Pb-doped Ge (Fd-3m, 3.4×10²⁰ cm⁻³, 0.781 at.% substitutional Pb), periodic neutral impurities, r2SCAN lattice of the undoped host, spin-orbit coupling neglected, conduction band minimum taken at the L point by HSE06 on r²SCAN geometries (remark: not checked against measurements) => energy shift of the top of the valence band on doping, with the cores of the host atoms lined up 0.024 eV, valence-band-edge spectral weight after doping 98 %, Pb character at the top of the valence band 1.6 %, EC(doped) − EC(undoped) with the host cores aligned 0.002 eV, spectral weight PKm(k) of the conduction band edge state 99 %, Pb contribution to the conduction band minimum 0.7 %